Crystal	Symmetry	Method	Remark	Energy of mixing from LiB6C and NaB6C in the Amm2 structure [meV/atom]
monoclinic LiNaB12C2	Pm, No. 6	WC	doubtful: it includes the strain energy of another functional's geometry	0.373